With r2SCAN meta-GGA, we obtain for polar orthorhombic (Pca21) ZrO2 with Be on 3.12% of the cation sites and compensating vacancies on 1.56% of the O sites ((111) film at 0% biaxial strain, one quasi-random Zr31BeO63 cell, single domain, axis 1 the long one and 3 along the polarization as counted from fluorite) (remark: not checked against measurements) an elastic tensor component C11 of 324 GPa, an elastic tensor component C22 of 358 GPa, an elastic tensor component C33 of 347 GPa, an elastic tensor component C23 of 111 GPa, an elastic tensor component C13 of 100 GPa and an elastic tensor component C12 of 129 GPa.
With HSE06 hybrid DFT, we obtain for polar orthorhombic (Pca21) Hf0.5Zr0.5O2 with Tm on 18.8% of the cation sites and compensating vacancies on 4.69% of the O sites (stress-free, one quasi-random Hf13Zr13Tm6O61 cell, single domain, axis 1 the long one and 3 along the polarization as counted from fluorite) (remark: not checked against measurements; the polar phase is strongly distorted) an elastic tensor component C11 of 344 GPa, an elastic tensor component C22 of 389 GPa, an elastic tensor component C33 of 390 GPa, an elastic tensor component C23 of 132 GPa, an elastic tensor component C13 of 109 GPa and an elastic tensor component C12 of 129 GPa.
With DFT-LDA, we obtain for aluminum-doped HfO2 in the polar Pca2_1 phase, Al on 12.5% of cation sites with compensating V_O on 3.12% of O sites (coherently strained (001) film, +2% biaxial, disorder represented by one Hf28Al4O62 quasirandom cell, single ferroelectric domain, 1-axis long, 3-axis parallel to the fluorite-referenced polarization) (remark: not checked against measurements; a more distorted form of the stress-free polar phase is lower) an elastic tensor component C11 of 248 GPa, an elastic tensor component C22 of 358 GPa, an elastic tensor component C33 of 325 GPa, an elastic tensor component C23 of 122 GPa, an elastic tensor component C13 of 79 GPa and an elastic tensor component C12 of 94 GPa.
With DFT-LDA, we obtain for wurtzite GaN with Mg on 12.5% of the cation sites and compensating vacancies on 4.17% of the N sites (stress-free, one quasi-random Ga42Mg6N46 cell, single domain) (remark: not checked against measurements; the gap is narrow, which makes responses unsure) an elastic tensor component C11 of 302 GPa, an elastic tensor component C12 of 122 GPa, an elastic tensor component C13 of 95 GPa, an elastic tensor component C33 of 324 GPa and an elastic tensor component C44 of 78 GPa.
With r2SCAN+rVV10, we obtain for wurtzite Al0.67Sc0.33N with 2.08% Lu on the cation sublattice (stress-free, Al31Sc16LuN48 SQS supercell, one configuration, monodomain) (remark: not checked against measurements) an elastic tensor component C11 of 308 GPa, an elastic tensor component C12 of 150 GPa, an elastic tensor component C13 of 135 GPa, an elastic tensor component C33 of 203 GPa and an elastic tensor component C44 of 103 GPa.
Calculations on wurtzite Al0.67Sc0.33N with substitutional Zn (4.17% of cations) and substitutional O (4.17% of anions) (stress-free, Al30Sc16Zn2N46O2 SQS supercell, one configuration, monodomain) with HSE06 hybrid DFT (remark: not checked against measurements) yield an elastic tensor component C11 of 308 GPa, an elastic tensor component C12 of 152 GPa, an elastic tensor component C13 of 131 GPa, an elastic tensor component C33 of 188 GPa and an elastic tensor component C44 of 104 GPa.
Calculations on polar orthorhombic (Pca21) HfO2 with Sr on 6.25% of the cation sites and compensating vacancies on 3.12% of the O sites, with the dopants filling adjacent cation planes in turn, normal to the polar phase's b axis (no applied stress, Hf30Sr2O62 model cell, single-domain crystal, axis convention: 1 the longest axis, 3 parallel to P on the fluorite-referenced branch) with DFT-LDA (remark: not checked against measurements) yield an elastic tensor component C11 of 370 GPa, an elastic tensor component C22 of 369 GPa, an elastic tensor component C33 of 386 GPa, an elastic tensor component C23 of 133 GPa, an elastic tensor component C13 of 122 GPa and an elastic tensor component C12 of 149 GPa.
With HSE06 hybrid DFT, we obtain for wurtzite GaN with Sc on 12.5% of the cation sites (stress-free, one quasi-random Ga42Sc6N48 cell, single domain) (remark: not checked against measurements) an elastic tensor component C11 of 333 GPa, an elastic tensor component C12 of 135 GPa, an elastic tensor component C13 of 110 GPa, an elastic tensor component C33 of 333 GPa and an elastic tensor component C44 of 91 GPa.
Calculations on HfO2:Ce (Pca2₁, Ce on 12.5% of cation sites) (coherently strained (111) film, -2% biaxial, disorder represented by one Hf28Ce4O64 quasirandom cell, single ferroelectric domain, 1-axis long, 3-axis parallel to the fluorite-referenced polarization) with DFT-LDA (remark: not checked against measurements) yield an elastic tensor component C11 of 429 GPa, an elastic tensor component C22 of 416 GPa, an elastic tensor component C33 of 400 GPa, an elastic tensor component C23 of 158 GPa, an elastic tensor component C13 of 161 GPa and an elastic tensor component C12 of 189 GPa.
With r2SCAN+rVV10, we obtain for wurtzite Al0.67Sc0.33N with Ga on 33.3% of the cation sites (stress-free, one quasi-random Sc16Al16Ga16N48 cell, single domain) (remark: not checked against measurements) an elastic tensor component C11 of 300 GPa, an elastic tensor component C12 of 147 GPa, an elastic tensor component C13 of 130 GPa, an elastic tensor component C33 of 224 GPa and an elastic tensor component C44 of 89 GPa.
Calculations on Pca2₁ ZrO2 with Sc on 6.25% and V on 6.25% of the cation sites (σ = 0, Zr28Sc2V2O64 SQS (one configuration), monodomain, direction 1 = longest axis, direction 3 = +P defined from the fluorite structure) with r2SCAN+rVV10 (remark: not checked against measurements) yield an elastic tensor component C11 of 279 GPa, an elastic tensor component C22 of 356 GPa, an elastic tensor component C33 of 366 GPa, an elastic tensor component C23 of 120 GPa, an elastic tensor component C13 of 83 GPa and an elastic tensor component C12 of 107 GPa.
With DFT-LDA, we obtain for wurtzite AlN with 4.17% In on the cation sublattice (stress-free, Al46In2N48 SQS supercell, one configuration, monodomain) (remark: not checked against measurements) an elastic tensor component C11 of 386 GPa, an elastic tensor component C12 of 142 GPa, an elastic tensor component C13 of 111 GPa, an elastic tensor component C33 of 367 GPa and an elastic tensor component C44 of 111 GPa.
With DFT-LDA, we obtain for HfO2:Ti (Pca2₁, Ti on 12.5% of cation sites) (coherently strained (001) film, +2% biaxial, disorder represented by one Hf28Ti4O64 quasirandom cell, single ferroelectric domain, 1-axis long, 3-axis parallel to the fluorite-referenced polarization) (remark: not checked against measurements) an elastic tensor component C11 of 202 GPa, an elastic tensor component C22 of 357 GPa, an elastic tensor component C33 of 348 GPa, an elastic tensor component C23 of 97 GPa, an elastic tensor component C13 of 46 GPa and an elastic tensor component C12 of 45 GPa.
Calculations on wurtzite-type AlN with magnesium substituted on 16.7% and tantalum on 8.33% of the cation sites ((0001) monodomain film, in-plane biaxial strain -3%, a single quasi-random Al36Mg8Ta4N48 configuration) with DFT-LDA (remark: not checked against measurements) yield an elastic tensor component C11 of 372 GPa, an elastic tensor component C12 of 172 GPa, an elastic tensor component C13 of 123 GPa, an elastic tensor component C33 of 358 GPa and an elastic tensor component C44 of 82 GPa.
Calculations on wurtzite-type GaN with beryllium substituted on 16.7% and tin on 16.7% of the cation sites (stress-free, Ga32Be8Sn8N48 SQS supercell, one configuration, monodomain) with r2SCAN meta-GGA (remark: not checked against measurements) yield an elastic tensor component C11 of 333 GPa, an elastic tensor component C12 of 120 GPa, an elastic tensor component C13 of 93 GPa, an elastic tensor component C33 of 354 GPa and an elastic tensor component C44 of 91 GPa.
With DFT-LDA, we obtain for Hf0.5Zr0.5O2 (Pca2₁) (coherently strained (011) film, -2% biaxial, disorder represented by one Hf16Zr16O64 quasirandom cell, single ferroelectric domain, 1-axis long, 3-axis parallel to the fluorite-referenced polarization) (remark: not checked against measurements) an elastic tensor component C11 of 463 GPa, an elastic tensor component C22 of 439 GPa, an elastic tensor component C33 of 401 GPa, an elastic tensor component C23 of 153 GPa, an elastic tensor component C13 of 155 GPa and an elastic tensor component C12 of 200 GPa.